Computed values

[r2SCAN+rVV10 with HSE06 band edges] tetragonal LaOF(100)/cubic Pr2O3(110) heterojunction (remark: 4f levels left out): Ev(LaOF) - Ev(Pr2O3) = -0.177 eV, Ec(LaOF) - Ec(Pr2O3) = 1.17 eV
[r2SCAN+rVV10 with HSE06 band edges] I4/mmm Ba2HfS4(110) on I4/mmm Ba2ZrS4(110), fit 2: Ev(Ba2HfS4) - Ev(Ba2ZrS4) = -0.0380 eV, Ec(Ba2HfS4) - Ec(Ba2ZrS4) = 0.223 eV
[r2SCAN+rVV10 with HSE06 band edges] tetragonal ZnCN2(110)/cubic CdS(110) heterojunction: Ev(ZnCN2) - Ev(CdS) = -0.423 eV, Ec(ZnCN2) - Ec(CdS) = 2.39 eV
[r2SCAN+rVV10 with HSE06 band edges] rhombohedral CdCl2(0001)/trigonal SnS2(0001) heterojunction: Ev(CdCl2) - Ev(SnS2) = -1.57 eV, Ec(CdCl2) - Ec(SnS2) = 1.00 eV
[r2SCAN+rVV10 with HSE06 band edges] P42/mnm MgF2(101) on R-3m Sr3P2O8(0001): Ev(MgF2) - Ev(Sr3P2O8) = -4.68 eV, Ec(MgF2) - Ec(Sr3P2O8) = -2.59 eV
[r2SCAN+rVV10 with HSE06 band edges] B1 NaI(110)/rhombohedral RbYS2(10-14) heterojunction: Ev(NaI) - Ev(RbYS2) = -0.437 eV, Ec(NaI) - Ec(RbYS2) = 0.811 eV
[r2SCAN+rVV10 with HSE06 band edges] trigonal B2O3(01-11)/rhombohedral MoS2(0001) heterojunction: Ev(B2O3) - Ev(MoS2) = -4.03 eV, Ec(B2O3) - Ec(MoS2) = 3.07 eV
[r2SCAN+rVV10 with HSE06 band edges] cubic RbCl(100)/rhombohedral RhF3(10-14) heterojunction: Ev(RbCl) - Ev(RhF3) = -1.39 eV, Ec(RbCl) - Ec(RhF3) = 1.70 eV
[r2SCAN+rVV10 with HSE06 band edges] Fm-3m MgO(100) on Fm-3m MgS(100): Ev(MgO) - Ev(MgS) = -0.972 eV, Ec(MgO) - Ec(MgS) = 1.89 eV
[r2SCAN+rVV10 with HSE06 band edges] cubic BaS(100)/cubic PbSe(100) heterojunction, coincidence cell 2: Ev(BaS) - Ev(PbSe) = -1.01 eV, Ec(BaS) - Ec(PbSe) = 1.74 eV
[r2SCAN+rVV10 with HSE06 band edges] Fm-3m CaS(100) on Fd-3m CoAl2O4(100): Ev(CaS) - Ev(CoAl2O4) = 0.454 eV, Ec(CaS) - Ec(CoAl2O4) = -1.24 eV
[r2SCAN+rVV10 with HSE06 band edges] rhombohedral double perovskite Ba2BiSbO6(11-20)/hexagonal MoSe2(0001) heterojunction: Ev(Ba2BiSbO6) - Ev(MoSe2) = -0.429 eV, Ec(Ba2BiSbO6) - Ec(MoSe2) = 0.871 eV
[r2SCAN+rVV10 with HSE06 band edges] cubic Mg2Ge(110)/rhombohedral RbLaO2(10-14) heterojunction: Ev(Mg2Ge) - Ev(RbLaO2) = 3.07 eV, Ec(Mg2Ge) - Ec(RbLaO2) = -1.25 eV
[r2SCAN+rVV10 with HSE06 band edges] cubic GaP(110)/orthorhombic FeP2(101) heterojunction: Ev(GaP) - Ev(FeP2) = -0.162 eV, Ec(GaP) - Ec(FeP2) = 0.436 eV
[r2SCAN+rVV10 with HSE06 band edges] R-3c Ga2O3(0001) on P63/mmc WS2(0001): Ev(Ga2O3) - Ev(WS2) = -1.49 eV, Ec(Ga2O3) - Ec(WS2) = 1.64 eV
[r2SCAN+rVV10 with HSE06 band edges] R-3m KYS2(0001) on R-3m TlErS2(0001) (remark: 4f levels left out): Ev(KYS2) - Ev(TlErS2) = -1.21 eV, Ec(KYS2) - Ec(TlErS2) = 0.234 eV
[r2SCAN+rVV10 with HSE06 band edges] cubic RbI(110)/cubic GaN(110) heterojunction: Ev(RbI) - Ev(GaN) = -0.585 eV, Ec(RbI) - Ec(GaN) = 1.02 eV
[r2SCAN+rVV10 with HSE06 band edges] orthorhombic CaZrO3(001)/tetragonal SnO2(100) heterojunction: Ev(CaZrO3) - Ev(SnO2) = -0.340 eV, Ec(CaZrO3) - Ec(SnO2) = 2.44 eV
[r2SCAN+rVV10 with HSE06 band edges] cubic BeS(110)/cubic ZnSe(110) heterojunction: Ev(BeS) - Ev(ZnSe) = -1.06 eV, Ec(BeS) - Ec(ZnSe) = 0.678 eV
[r2SCAN+rVV10 with HSE06 band edges] F-43m AlP(110) on P63mc ZnO(10-10), fit 2: Ev(AlP) - Ev(ZnO) = 1.23 eV, Ec(AlP) - Ec(ZnO) = 0.970 eV
[r2SCAN+rVV10 with HSE06 band edges] tetragonal PbClF(001)/cubic BaSnO3(100) heterojunction: Ev(PbClF) - Ev(BaSnO3) = -1.56 eV, Ec(PbClF) - Ec(BaSnO3) = 0.143 eV
[r2SCAN+rVV10 with HSE06 band edges] cubic PbTe(100)/pyrochlore Gd2Ti2O7(100) heterojunction (remark: 4f levels left out): Ev(PbTe) - Ev(Gd2Ti2O7) = 2.55 eV, Ec(PbTe) - Ec(Gd2Ti2O7) = -1.55 eV
[r2SCAN+rVV10 with HSE06 band edges] P-3m1 SnS2(0001) on C2/m ZnV2O6(201): Ev(SnS2) - Ev(ZnV2O6) = 2.00 eV, Ec(SnS2) - Ec(ZnV2O6) = 0.695 eV
[r2SCAN+rVV10 with HSE06 band edges] Fd-3m ZnGa2O4(100) on Fd-3m ZnCr2O4(100): Ev(ZnGa2O4) - Ev(ZnCr2O4) = -1.30 eV, Ec(ZnGa2O4) - Ec(ZnCr2O4) = -1.14 eV